| Compound | Symmetry | Case | Theory | Result |
|---|---|---|---|---|
| Ca2Pt3Cu | R-3m | Mn substituting for Cu, 1 in 4 | r2SCAN | lattice constant a 5.508 Å; lattice constant c 12.46 Å; avg. dopant–NN distance (6 neighbors) 2.612 Å; change in cell volume per atom 0.931 % |
| double perovskite strontium aluminum tantalate | Fm3̄m | Ir(Al), 1 in 4 | r2SCAN | lattice constant a 7.839 Å; avg. dopant–NN distance (6 neighbors) 1.990 Å; change in cell volume per atom 2.003 % |
| monoclinic ordered CdSe₀.₂Te₀.₈ | Cm | - | r2SCAN | lattice constant a 7.917 Å; unit cell dimension b 22.90 Å; lattice constant c 4.578 Å |
| tetragonal strontium orthogermanate | I4/mmm | - | HSE06 | lattice constant a 3.832 Å; lattice constant c 12.32 Å |